According to RPBE + transition-state theory with a kT/h prefactor, a Si dangling bond (backed by three Si, a centre of the Pb family) near the interface of SiO2 on fully strained Si0.75Ge0.25(110) (a∥ = a_Si) (0.9 Å into the Si0.75Ge0.25 from interface 1, total charge 0, reaction: Si-H + HF → Si-F + H2) (remark: one path at one site in one model; not checked against measurements) has a log10 of the ZPE-corrected forward rate constant in s⁻¹ at 125 °C of -5.3, a log10 of the ZPE-corrected forward rate constant in s⁻¹ at 400 °C of 2.4, a log10 of the ZPE-corrected reverse rate constant in s⁻¹ at 125 °C of -12.9 and a log10 of the ZPE-corrected reverse rate constant in s⁻¹ at 400 °C of -2.1.